First-principles data

Task: estimate the DFT-r2SCAN result for YNi2B2C (I4/mmm) (+2.4% biaxial strain in the (100) plane, other dimensions held).
Answer: electron-phonon coupling constant λ 1.102 and electrons' mean free path at 300 K 2.865 nm

Task: estimate the SCAN+rVV10 result for Cs2InSb (Amm2).
Answer: volume 48 Å³ per atom

Task: estimate the r2SCAN+D3(BJ)-ATM result for K5RbOTe2 (I4mm).
Answer: formation energy -1.2 eV per atom

Q: What does DFT-HSE06 give for K2AuAs (No. 63)?
A: The calculated smallest direct gap is 1.586 eV.

Task: estimate the DFT (LDA) result for LiBaGaBi2 (No. 119) (cell parameters taken from LiBaAlBi2).
Answer: density of states within about 0.2 eV of the Fermi level 0.110 states/eV per atom

Task: estimate the DFT-PBEsol result for BAl3P3Sb (No. 38).
Answer: mean electron effective mass 0.33 electron masses

Task: estimate the DFT-r2SCAN result for CdZn2S2Se (C222).
Answer: formation energy -0.7 eV per atom

Task: estimate the r2SCAN+rVV10 result for Cs2KInI4 (No. 10).
Answer: volume 49 Å³ per atom